{"formula": "PtNiF2", "sg": "#166", "case": "Pt_Ni^0 center, 36-atom simulation cell", "xc": "DFT-PBEsol", "density of states within about 0.4 eV of the Fermi level [states/eV per atom]": 0.682, "spin polarisation near the Fermi level [%]": -8.75, "net spin moment of the cell [μB]": 14.16, "largest spin moment on one atom [μB]": 1.620}
{"formula": "Mg3Cu2Zn2P4", "sg": "P-3m1", "case": "As substituting for P (3-fold site), 1 in 12", "xc": "SOGGA", "density of states within about 0.4 eV of the Fermi level [states/eV per atom]": 0.080}
{"formula": "ZrTi4N2", "sg": "#166", "case": "Fe_Ti center (site 2 of 2), 1 out of 16", "xc": "DFT-r2SCAN", "density of states within about 0.4 eV of the Fermi level [states/eV per atom]": 0.770, "spin polarisation near the Fermi level [%]": 3.31, "net spin moment of the cell [μB]": 0.849, "largest spin moment on one atom [μB]": 2.912}
{"formula": "Rh2Zn", "sg": "I4/mmm", "case": "In substituting for Zn, 1 in 9", "xc": "N12", "density of states within about 0.4 eV of the Fermi level [states/eV per atom]": 1.169}
{"formula": "In5N2PAs2", "sg": "#8", "case": "V_As^0 center (site 2 of 2), 30-atom simulation cell", "xc": "DFT (LDA)", "density of states within about 0.4 eV of the Fermi level [states/eV per atom]": 0.222}
{"formula": "TaNb2C2", "sg": "#166", "case": "Mo_Nb center, 1 out of 14", "xc": "r2SCAN+SOC", "density of states within about 0.4 eV of the Fermi level [states/eV per atom]": 0.400}
{"formula": "K2TiRuO6", "sg": "#225", "xc": "r2SCAN+rVV10", "density of states within about 0.4 eV of the Fermi level [states/eV per atom]": 0.419}
{"formula": "WCr4Al", "sg": "#216", "case": "Co_Cr center, 1 out of 16", "xc": "vdW-DF-C09", "density of states within about 0.4 eV of the Fermi level [states/eV per atom]": 0.826}
{"formula": "MnCo2CuN", "sg": "#10", "xc": "DFT-r2SCAN", "density of states within about 0.4 eV of the Fermi level [states/eV per atom]": 0.553, "spin polarisation near the Fermi level [%]": -54.62, "largest spin moment on one atom [μB]": 3.250}
{"formula": "NbVAl6", "sg": "#123", "case": "Vac_Al^0 center (next to 8 Al, 2 Nb and 2 V), 32-atom simulation cell", "xc": "DFT-HSE06", "density of states within about 0.4 eV of the Fermi level [states/eV per atom]": 0.347}
{"formula": "ordered In2.5Al0.5N2As", "sg": "#156", "case": "Pb_In center (site 1 of 5), 1 out of 15", "xc": "r2SCAN+SOC", "density of states within about 0.4 eV of the Fermi level [states/eV per atom]": 0.134}
{"formula": "Y2PdGa", "sg": "#123", "case": "Si_Ga center, 1 out of 8", "xc": "DFT-HSE06", "density of states within about 0.4 eV of the Fermi level [states/eV per atom]": 0.443}
{"formula": "ordered GaP0.25Sb0.75", "sg": "#160", "case": "Sn_Sb center (site 2 of 3), 1 out of 12", "xc": "DFT-r2SCAN", "density of states within about 0.4 eV of the Fermi level [states/eV per atom]": 0.118}
{"formula": "ordered Hf2In0.5Ga0.5", "sg": "#124", "case": "In_i^0 center, 24-atom simulation cell", "xc": "DFT-r2SCAN", "density of states within about 0.4 eV of the Fermi level [states/eV per atom]": 0.710}
{"formula": "ZrGaSe", "sg": "#129", "case": "S_Se center, 1 out of 8", "xc": "DFT-r2SCAN", "density of states within about 0.4 eV of the Fermi level [states/eV per atom]": 0.458}
{"formula": "AuCu2SiS4", "sg": "#121", "case": "V_Si^0 center, 32-atom simulation cell", "xc": "r2SCAN+SOC", "remark": "doubtful: the average over energy may be far from the value at the Fermi level itself, and can even change the other way", "density of states within about 0.4 eV of the Fermi level [states/eV per atom]": 0.588}
{"formula": "FeAg3F7", "sg": "#65", "xc": "DFT-HSE06", "remark": "not the ground state", "density of states within about 0.4 eV of the Fermi level [states/eV per atom]": 0.126, "spin polarisation near the Fermi level [%]": 99.66, "largest spin moment on one atom [μB]": 4.254}
{"formula": "ordered Hf0.5Zr0.5N", "sg": "#59", "xc": "vdW-DF2", "density of states within about 0.4 eV of the Fermi level [states/eV per atom]": 0.263}
{"formula": "Ta9VGe6", "sg": "Amm2", "case": "neutral Ta-on-Ge antisite (site 1 of 4), 32-atom cell", "xc": "r2SCAN+SOC", "density of states within about 0.4 eV of the Fermi level [states/eV per atom]": 0.539}
{"formula": "Mg2Hf2Zr", "sg": "I4/mmm", "xc": "DFT-HSE06", "density of states within about 0.4 eV of the Fermi level [states/eV per atom]": 0.582}
{"formula": "Sc5GaTe4", "sg": "#87", "case": "V_Te^0 center, 30-atom simulation cell", "xc": "TASK", "density of states within about 0.4 eV of the Fermi level [states/eV per atom]": 0.490}
{"formula": "UNCl", "sg": "P4/nmm", "xc": "PBEsol+U", "remark": "doubtful", "density of states within about 0.4 eV of the Fermi level [states/eV per atom]": 0.016, "spin polarisation near the Fermi level [%]": 100}
{"formula": "ScZr12Al3", "sg": "#123", "case": "V_Zr^0 center (site 4 of 5), 32-atom simulation cell", "xc": "DFT-r2SCAN", "density of states within about 0.4 eV of the Fermi level [states/eV per atom]": 1.002}
{"formula": "Zr2PtSi2", "sg": "#71", "case": "Pt_Si^0 center, 35-atom simulation cell", "xc": "DFT-PBEsol", "density of states within about 0.4 eV of the Fermi level [states/eV per atom]": 0.553}
{"formula": "HfZr2TaSe8", "sg": "#10", "case": "Sb_Se center (site 3 of 4), 1 out of 16", "xc": "vdW-DF3-opt2", "density of states within about 0.4 eV of the Fermi level [states/eV per atom]": 0.292}
{"formula": "V3Pt4Ni", "sg": "Pmmm", "case": "neutral Pt vacancy (next to 4 Ni, 4 Pt and 4 V), 32-atom cell", "xc": "DFT-PBEsol", "density of states within about 0.4 eV of the Fermi level [states/eV per atom]": 1.071}
{"formula": "Pt2NiAl3", "sg": "#115", "case": "Ga_Al center (site 1 of 3), 1 out of 12", "xc": "DFT-PBEsol", "density of states within about 0.4 eV of the Fermi level [states/eV per atom]": 0.508}
{"formula": "MgLaZnIn2", "sg": "I-4m2", "case": "Ag substituting for In, 1 in 10", "xc": "HSE12s", "density of states within about 0.4 eV of the Fermi level [states/eV per atom]": 0.357}
{"formula": "Y5Sb3", "sg": "P63/mcm", "case": "Pb substituting for Sb, 1 in 12", "xc": "DFT-HSE06", "density of states within about 0.4 eV of the Fermi level [states/eV per atom]": 0.618}
{"formula": "bcc W", "case": "Bi_W center, 1 out of 32", "xc": "DFT-HSE06", "density of states within about 0.4 eV of the Fermi level [states/eV per atom]": 0.344}
{"formula": "cubic PdSe2", "case": "Lu_Pd center, 1 out of 8", "xc": "DFT-HSE06", "density of states within about 0.4 eV of the Fermi level [states/eV per atom]": 0.423}
{"formula": "Ta5W2VC8", "sg": "#8", "xc": "DFT-HSE06", "density of states within about 0.4 eV of the Fermi level [states/eV per atom]": 0.263}